Calculated properties

DFT-r2SCAN gives VNb₂Ti₃N₆ (Amm2) (-1.5% biaxial strain in the (001) plane) an electronic DOS in a window of about ±0.4 eV centered on the Fermi energy of 0.435 states/eV per atom, a strain energy of 9.789 meV atom⁻¹ and a mean in-plane stress σ_∥ (positive = tensile) of -10.73 GPa.
DFT-PBE gives Al₈Co₄Y (I4/mmm) (remark: doubtful) an electronic DOS in a window of about ±0.4 eV centered on the Fermi energy of 0.676 states/eV per atom.